Computed values

thermal ALD of Ru on Ru(10-11) from Ru(dmbd)(CO)3, then NH3, doses: 10 Pa for 2 s then 100 Pa for 10 s, with 5 s purges, dmbd: 2,3-dimethylbutadiene by a mean-field microkinetic model on optB88-vdW//rev-vdW-DF2 (worse than guessing on published processes) (remark: this model missed its lab check; the precursor already loosens a ligand as it lands; the model has no sink for the precursor's carbon, so any that stays limits growth; no growth of Ru, with solid C favoured; that may be false, as this functional puts deposition too far uphill) => net number of Ru atoms deposited per unit area per cycle at 100 °C 0.00 atoms/nm², net number of Ru atoms deposited per unit area per cycle at 200 °C 0.00 atoms/nm², net number of Ru atoms deposited per unit area per cycle at 300 °C 0.00 atoms/nm²